Computed values

NbW (space group Amm2)
functional: HSE12s
remark: doubtful
density of states within about 0.2 eV of the Fermi level: 0.719 states/eV per atom

Ca4Cd3HgGe4 (space group I-42m)
functional: r2SCAN
energy of formation: -0.49 eV per atom

Sr2ZnSbP (space group Ima2)
functional: r2SCAN
theoretical band gap: 0.64 eV

TiNi4P2 (space group P42/mnm), Te substituting for P, 1 in 8
functional: PET-OMat-S (machine-learned potential)
substitution energy: 2.47 eV

tetragonal Sn$_2$Pb$_3$S$_3$Se$_2$ (100) surface (space group I4mm), 8.4 Å slab
functional: PBEsol
ionization potential: 4.45 eV

Mg3YZn3 (space group P63/m), (0001) surface, 11.4 Å film
functional: HSE06
theoretical band gap: 0.00 eV

cubic AlPtTa (space group F-43m)
functional: LDA
theoretical band gap: 0.52 eV

Ti3GeO8 (space group P-4m2), neutral O vacancy (site 2 of 4), 48-atom cell
functional: HSE06
theoretical widest gap near the Fermi level: 2.999 eV
theoretical gap between filled and empty levels: 0.416 eV
largest spin moment on one atom: 0.001 μB

FeCo2Ga (space group Fm-3m), Ni substituting for Co, 1 in 16
functional: r2SCAN
lattice constant a: 5.678 Å
mean distance from the doped site to its 8 nearest neighbours: 2.477 Å
change in volume per atom: 0.326 %

tetragonal NiMn$_2$Cr (space group P4/mmm)
functional: optB88-vdW
remark: doubtful
net moment: 1.05 μB per atom

awaruite (FeNi$_3$), Zn$_\text{Fe}$ defect, 1/8 substitution
functional: PBEsol
density of states within about 0.4 eV of the Fermi level: 0.822 states/eV per atom
spin polarisation near the Fermi level: -53.10 %
net spin moment of the cell: 33.64 μB
largest spin moment on one atom: 2.855 μB

orthorhombic SnZn$_5$Ti$_2$ (space group Pbam)
functional: PBEsol
density of states within about 0.4 eV of the Fermi level: 0.424 states/eV per atom